Simulation summary

r²SCAN gives Fe<sub>5</sub>HoP<sub>3</sub> (space group Pnma) a Ho 5d orbital occupancy per atom of 2.6, a Fe 3d orbital occupancy per atom of 6.8, an iron 3d band centre (filled states only, Fermi level at zero) of -3.03 eV, a P 3p orbital occupancy per atom of 3.9 and a phosphorus 3p band centre (filled states only, Fermi level at zero) of -5.17 eV.

r²SCAN predicts that D019 GaFe<sub>3</sub> (space group P6<sub>3</sub>/mmc) has a Fe 3d orbital occupancy per atom of 6.8, an iron 3d band centre (filled states only, Fermi level at zero) of -2.58 eV, a Ga 4s orbital occupancy per atom of 1.3, a gallium 4s band centre (filled states only, Fermi level at zero) of -7.49 eV, a Ga 4p orbital occupancy per atom of 2.8 and a gallium 4p band centre (filled states only, Fermi level at zero) of -3.77 eV.